Calculations on a Ga atom (bonded to 5 O at 1.83 to 2.19 Å) in amorphous Ga-Zn oxide (Ga:Zn = 5:1) (defect-free, quenched sample 4) with LAK on r2SCAN geometries (remark: such values missed their lab check; a learned potential made the glass) yield a ⁷¹Ga quadrupolar coupling constant C_Q of 19.9 MHz.
With DFT (r2SCAN), we obtain for a Ga atom (bonded to 4 O and 1 H; to 5 O without the defect; 1.82 Å from the defect) at an O vacancy holding one H (charge -1; as H on metal; the missing O was bonded to 1 In, 1 Ga and 1 Zn; nearest metals Zn at 2.2 Å, Ga at 2.2 Å, In at 2.5 Å, Ga at 2.8 Å and Zn at 3.1 Å) in amorphous 1:4:1 indium-gallium-zinc oxide (remark: such values missed their lab check; a learned potential made the glass; it may ionize in a larger cell; metals trap two of the electrons, and in HSE06 such forms are almost never as stable as charge +1) a ⁷¹Ga quadrupolar coupling constant C_Q of -11.6 MHz and a quadrupolar asymmetry parameter η<sub>Q</sub> of 0.81.
Calculations on a Ga atom (bonded to 4 O; 2.76 Å from the defect) at an O vacancy holding one H (charge -1; as H on metal; the missing O was bonded to 1 Ga and 3 Zn; nearest metals Ga at 1.8 Å, Zn at 2.6 Å, Zn at 2.6 Å, Zn at 2.7 Å and Ga at 2.8 Å) in amorphous Ga-Zn oxide (Ga:Zn = 1:1) with HSE06 on r2SCAN geometries (remark: such values missed their lab check; a learned potential made the glass; metals trap two of the electrons; includes a lasting rearrangement of the glass) yield a ⁷¹Ga quadrupolar coupling constant C_Q of 20.1 MHz.
With LAK on r2SCAN geometries, we obtain for a Ga atom (bonded to 4 O at 1.83 to 1.89 Å) (the lower in coupling of 2 such) in Ga-Zn-O in the amorphous phase (Ga:Zn at. ratio 1:2) (no defects, quench #5) (remark: such values missed their lab check; a learned potential made the glass) a ⁷¹Ga quadrupolar coupling constant C_Q of -7.1 MHz.